First-principles data

LaWO4 (Cmmm)
functional: LDA
remark: doubtful: it includes the strain energy of another functional's geometry
formation energy: -2.81 eV atom⁻¹

Nb3VAu2 (Pm)
functional: r²SCAN+rVV10
volume: 16.7 Å³ per atom

Ag2CuPO4 (P1), +1.6% uniaxial strain along [001]
functional: BEEF-vdW
hole eff. mass (directional harmonic avg.): 2.782 m_e

Cs2N3I (P4/mbm)
functional: PBEsol
conduction-band effective mass: 0.62 m_e